DFT results

| crystal | space group | system | expt. | functional | remark | result |
|---|---|---|---|---|---|---|
| inverse perovskite Ba3PbO | Pm-3m | - | - | r²SCAN+rVV10 | - | calculated density 6.50 g cm⁻³; energy relative to competing phases -66 meV per atom; cohesive energy 4.17 eV/atom; DOS at the Fermi level 0.02 per eV per atom |
| cubic ScAu2In | Fm-3m | (211) facet | - | PBEsol | - | E_vac − EF 4.1 eV |
| tetragonal Y2SnTe | P4/mmm | - | - | r²SCAN+rVV10 | - | magnetization M 0.0 Bohr magnetons per atom |
| monoclinic Zn3Ta2O8 | C2/c | neutral O vacancy defect (v_O), O-rich | - | r2SCAN | - | formation enthalpy 5.2 eV |
| trigonal LuGaCl | P-3m1 | - | - | r²SCAN+rVV10 | - | interlayer slip barrier per unit area 1.61 meV/Å²; interlayer slip barrier (harder-to-shear interface if there are two) 1.61 meV/Å² |
| rock-salt CaS | Fm-3m | - | band gap 4.4 eV (indirect) | HSE06 | - | calculated energy band gap 3.4 eV |
| orthorhombic Y2MgIr2 | Immm | - | - | r2SCAN | - | calculated energy band gap 0.0 eV |
| Sc2Au | Pnma | - | - | r2SCAN | - | magnetization M 0.0 Bohr magnetons per atom |
| orthorhombic Ca2MgIr2 | Immm | - | - | r2SCAN | the magnetic order is undecided | maximum local moment m_max 0.27 Bohr magnetons; volume magnetization μ0M 0.06 T; absolute value of the spin polarization at EF 24 %; energy advantage of parallel spin alignment over the best alternative arrangement 2 meV per magnetic atom |
| cubic PtCu26 | Fm-3m | - | - | r2SCAN | - | formation energy from the elements 0.0 eV/atom |
| Si31Bi | I-43m | - | - | HSE06 | - | V/N 21 Å^3/atom |
| Ca15CrS16 | I4/mmm | - | - | r2SCAN | - | calculated density 2.66 g cm⁻³; energy relative to competing phases 26 meV per atom; cohesive energy 4.90 eV/atom |